Calculated properties

According to r2SCAN-D4//ωB97X-D3(BJ), the gas-phase dissociative electron attachment e⁻ + MoCpCl(CO) → MoCp(CO) + Cl⁻ (remark: not checked against measurements; a ground state's spin is unsure) has a thermochemical threshold energy at 0 K of 1.07 eV.

According to PBE0-D3(BJ)//ωB97X-D3(BJ), the gas-phase dissociative electron attachment e⁻ + Ni(CO)3(SMe2) → Ni(CO)3⁻ + Me2S (remark: not checked against measurements) has a thermochemical threshold energy at 0 K of -0.36 eV.